{"formula": "Ge2Ru2Sc", "sg": "I4/mmm", "xc": "r²SCAN", "Bader partial charge averaged over Sc sites [e]": 1.68, "Bader partial charge averaged over Ru sites [e]": -0.69, "Bader partial charge averaged over Ge sites [e]": -0.15}
{"formula": "BaCuPSn", "sg": "P4/nmm", "xc": "r²SCAN+rVV10", "Bader partial charge averaged over Ba sites [e]": 1.26, "Bader partial charge averaged over Cu sites [e]": 0.22, "Bader partial charge averaged over Sn sites [e]": -0.39, "Bader partial charge averaged over P sites [e]": -1.10}
{"formula": "Ba3Cl8Sr", "sg": "I4/mmm", "xc": "r²SCAN+rVV10", "Bader partial charge averaged over Ba sites [e]": 1.62, "Bader partial charge averaged over Sr sites [e]": 1.67, "Bader partial charge averaged over Cl sites [e]": -0.82}
{"formula": "LaMg4Pd2", "sg": "Cmmm", "xc": "r²SCAN", "Bader partial charge averaged over La sites [e]": 1.54, "Bader partial charge averaged over Mg sites [e]": 0.98, "Bader partial charge averaged over Pd sites [e]": -2.74}
{"formula": "TmZn5", "sg": "P63/mmc", "xc": "r²SCAN", "Bader partial charge averaged over Tm sites [e]": 1.54, "Bader partial charge averaged over Zn sites [e]": -0.31}
{"formula": "As2Sc6Se3Si", "sg": "C2/m", "xc": "r²SCAN", "Bader partial charge averaged over Sc sites [e]": 1.64, "Bader partial charge averaged over Si sites [e]": -1.95, "Bader partial charge averaged over As sites [e]": -1.79, "Bader partial charge averaged over Se sites [e]": -1.44}
{"formula": "NbTe4V", "sg": "P2/m", "xc": "r²SCAN+rVV10", "Bader partial charge averaged over Nb sites [e]": 1.28, "Bader partial charge averaged over V sites [e]": 1.12, "Bader partial charge averaged over Te sites [e]": -0.60}
{"formula": "IrS4Ta", "sg": "Pmn21", "xc": "r²SCAN+rVV10", "Bader partial charge averaged over Ir sites [e]": 0.45, "Bader partial charge averaged over Ta sites [e]": 2.11, "Bader partial charge averaged over S sites [e]": -0.64}
{"formula": "La4Ru2Au", "sg": "Cc", "xc": "r²SCAN", "Bader partial charge averaged over La sites [e]": 1.15, "Bader partial charge averaged over Ru sites [e]": -1.60, "Bader partial charge averaged over Au sites [e]": -1.40}
{"formula": "Br2FGa", "sg": "Pnna", "xc": "r²SCAN+rVV10", "Bader partial charge averaged over Ga sites [e]": 1.68, "Bader partial charge averaged over Br sites [e]": -0.46, "Bader partial charge averaged over F sites [e]": -0.76}
{"formula": "CH3CeO7S", "sg": "P41", "xc": "r²SCAN+U", "Bader partial charge averaged over Ce sites [e]": 2.36, "Bader partial charge averaged over H sites [e]": 0.46, "Bader partial charge averaged over C sites [e]": 1.69, "Bader partial charge averaged over S sites [e]": 4.11, "Bader partial charge averaged over O sites [e]": -1.36}
{"formula": "C12H8FeN2", "sg": "P21/m", "xc": "r²SCAN+rVV10", "Bader partial charge averaged over N sites [e]": -1.26, "Bader partial charge averaged over H sites [e]": 0.11, "Bader partial charge averaged over Fe sites [e]": 0.85, "Bader partial charge averaged over C sites [e]": 0.07}
{"formula": "Ba8SrCa3W4O24", "sg": "P-1", "xc": "r²SCAN", "Bader partial charge averaged over Ba sites [e]": 1.60, "Bader partial charge averaged over Sr sites [e]": 1.58, "Bader partial charge averaged over Ca sites [e]": 1.57, "Bader partial charge averaged over W sites [e]": 3.13, "Bader partial charge averaged over O sites [e]": -1.32}
{"formula": "CuSr2Zn5", "sg": "Cmcm", "xc": "r²SCAN", "Bader partial charge averaged over Sr sites [e]": 1.34, "Bader partial charge averaged over Cu sites [e]": -0.76, "Bader partial charge averaged over Zn sites [e]": -0.38}
{"formula": "Ti2W2Rh", "sg": "I4/mmm", "xc": "r²SCAN", "Bader partial charge averaged over Ti sites [e]": 1.33, "Bader partial charge averaged over W sites [e]": -0.59, "Bader partial charge averaged over Rh sites [e]": -1.48}
{"formula": "Ni6WZn", "sg": "P4/mmm", "xc": "r²SCAN", "Bader partial charge averaged over W sites [e]": 0.87, "Bader partial charge averaged over Ni sites [e]": -0.20, "Bader partial charge averaged over Zn sites [e]": 0.31}
{"formula": "Ni4Pt3Zn", "sg": "Pmma", "xc": "r²SCAN", "Bader partial charge averaged over Ni sites [e]": 0.28, "Bader partial charge averaged over Pt sites [e]": -0.55, "Bader partial charge averaged over Zn sites [e]": 0.51}
{"formula": "B2Co2Mg", "sg": "Fddd", "xc": "r²SCAN", "Bader partial charge averaged over Mg sites [e]": 1.66, "Bader partial charge averaged over Co sites [e]": -0.44, "Bader partial charge averaged over B sites [e]": -0.39}
{"formula": "KNaO3Ti", "sg": "C2/c", "xc": "r²SCAN", "Bader partial charge averaged over K sites [e]": 0.84, "Bader partial charge averaged over Na sites [e]": 0.87, "Bader partial charge averaged over Ti sites [e]": 2.22, "Bader partial charge averaged over O sites [e]": -1.31}
{"formula": "AuCuGe2Y2", "sg": "P3m1", "xc": "r²SCAN", "Bader partial charge averaged over Y sites [e]": 1.74, "Bader partial charge averaged over Cu sites [e]": -0.48, "Bader partial charge averaged over Au sites [e]": -1.26, "Bader partial charge averaged over Ge sites [e]": -0.87}
{"formula": "ScCo2SiB", "sg": "I4mm", "xc": "r²SCAN", "Bader partial charge averaged over Sc sites [e]": 1.63, "Bader partial charge averaged over Co sites [e]": -0.48, "Bader partial charge averaged over Si sites [e]": 0.08, "Bader partial charge averaged over B sites [e]": -0.74}
{"formula": "Ge3La4Pd", "sg": "Pmm2", "xc": "r²SCAN", "Bader partial charge averaged over La sites [e]": 1.32, "Bader partial charge averaged over Pd sites [e]": -1.38, "Bader partial charge averaged over Ge sites [e]": -1.31}
{"formula": "NiSe3Ta", "sg": "P21/m", "xc": "r²SCAN+rVV10", "Bader partial charge averaged over Ni sites [e]": 0.24, "Bader partial charge averaged over Ta sites [e]": 1.77, "Bader partial charge averaged over Se sites [e]": -0.67}
{"formula": "GaLaO3", "sg": "Imma", "xc": "r²SCAN", "Bader partial charge averaged over La sites [e]": 2.16, "Bader partial charge averaged over Ga sites [e]": 2.00, "Bader partial charge averaged over O sites [e]": -1.39}
{"formula": "NiO8P2Sr2", "sg": "P21/c", "xc": "r²SCAN+U", "Bader partial charge averaged over Sr sites [e]": 1.69, "Bader partial charge averaged over Ni sites [e]": 1.40, "Bader partial charge averaged over P sites [e]": 3.86, "Bader partial charge averaged over O sites [e]": -1.56}
{"formula": "Ba5Sr3", "sg": "Cmmm", "xc": "r²SCAN", "Bader partial charge averaged over Ba sites [e]": 0.17, "Bader partial charge averaged over Sr sites [e]": -0.28}
{"formula": "Cr3MnW2", "sg": "R-3m", "xc": "r²SCAN", "Bader partial charge averaged over W sites [e]": -0.05, "Bader partial charge averaged over Cr sites [e]": 0.08, "Bader partial charge averaged over Mn sites [e]": -0.13}
{"formula": "CoInSb", "sg": "F-43m", "xc": "r²SCAN", "Bader partial charge averaged over Co sites [e]": -0.34, "Bader partial charge averaged over In sites [e]": 0.51, "Bader partial charge averaged over Sb sites [e]": -0.17}
{"formula": "Al4Ce3Si6", "sg": "P-3m1", "xc": "r²SCAN", "Bader partial charge averaged over Ce sites [e]": 1.39, "Bader partial charge averaged over Al sites [e]": 1.81, "Bader partial charge averaged over Si sites [e]": -1.90}
{"formula": "AlCo2Sc", "sg": "P4/mmm", "xc": "r²SCAN", "Bader partial charge averaged over Sc sites [e]": 1.41, "Bader partial charge averaged over Co sites [e]": -1.41, "Bader partial charge averaged over Al sites [e]": 1.42}
{"formula": "Ge2NOSr6", "sg": "P21/c", "xc": "r²SCAN+rVV10", "Bader partial charge averaged over Sr sites [e]": 1.34, "Bader partial charge averaged over Ge sites [e]": -2.22, "Bader partial charge averaged over O sites [e]": -1.56, "Bader partial charge averaged over N sites [e]": -2.02}
{"formula": "Ca4P4Si", "sg": "P42/nmc", "xc": "r²SCAN", "Bader partial charge averaged over Ca sites [e]": 1.45, "Bader partial charge averaged over Si sites [e]": 1.84, "Bader partial charge averaged over P sites [e]": -1.91}